First-principles data

At the rev-vdW-DF2 level, star-C4 adsorbed on Rh(111) (star-C4: three bare carbon atoms around a fourth) shows a nearest-neighbour C_ads–Rh_surf distance of 1.99 Å and a d(C–C) in the adsorbate of 1.51 Å. According to transition-state theory on rev-vdW-DF2//r2SCAN+rVV10, trimethylaluminium adsorbed on clean Mo(110) surface (1.12 nm² supercell) (remark: this method missed its lab check on desorption; a lower, reacted state exists) has a kB T² d ln k_des/dT for molecular desorption at 250 °C of 1.83 eV, a log10 of the rate coefficient for molecular desorption in s⁻¹ at 150 °C of -2.3, a log10 of the rate coefficient for molecular desorption in s⁻¹ at 250 °C of 1.9, a log10 of the rate coefficient for molecular desorption in s⁻¹ at 350 °C of 4.8 and a log10 of the rate coefficient for molecular desorption in s⁻¹ at 450 °C of 6.8. At the r²SCAN level, an In atom (neighbours O at 2.04, 2.06, 2.13, 2.18 and 2.31 Å; nearest metal Ga at 2.92 Å; 4.5 Å from the defect) at an O vacancy (charge +1; the missing O was bonded to 1 In and 3 Zn; nearest metals In at 2.1 Å, Zn at 2.1 Å, Zn at 2.4 Å, Zn at 3.0 Å and Zn at 3.1 Å) in amorphous InGaZnO4 of low density (4.75 g/cm³) (remark: not checked against measurements; a learned potential made the glass; it may ionize in a larger cell; this method's Ga and In couplings were 30 to 70% too small in two measured radicals; the isotropic part lacks core polarization; this form is never the stable one in HSE06) shows a ¹¹⁵In isotropic hyperfine coupling constant of 262 MHz, a ¹¹⁵In hyperfine interaction along the principal axis of weakest coupling of 258 MHz, a ¹¹⁵In hyperfine interaction along the principal axis of second-strongest coupling of 258 MHz and an A_max(¹¹⁵In) (hyperfine principal value of largest magnitude) of 269 MHz. According to scalar-relativistic MP2, an isolated Re⁰–Pb⁰ atom pair (zero of energy at infinitely separated atoms, lowest electronic state obtained) (remark: not checked against measurements; lacks spin-orbit coupling, which matters here) has a V(r = 1.2 Å) of 150.9 eV, a V(r = 1.3 Å) of 99.57 eV, a V(r = 1.4 Å) of 66.02 eV, a V(r = 1.6 Å) of 28.93 eV, a V(r = 1.8 Å) of 11.86 eV and a V(r = 2 Å) of 4.037 eV.